| Compound | System | Method | Remark | Hf 4f7/2 core ionization energy (relative to the vacuum level of the surface with no adsorbate, calibrated using one experimental peak) [eV] |
|---|---|---|---|---|
| amorphous HfO2 with 6.7 OH groups/nm² | surface Hf atom (bonded to 6 O, and to N of the adsorbate; 3.2 Å below the adsorbate-free surface's top heavy atom) beside intact adsorbed HNEtMe, surface coverage 0.84 nm⁻² | HSE06 ΔSCF on r2SCAN+rVV10 geometries | its lab check passed, but had no case like this; one small patch, and a learned potential made the glass; its calibration, in a metal, may not carry over; less sure for a transition metal in a compound | 20.73 |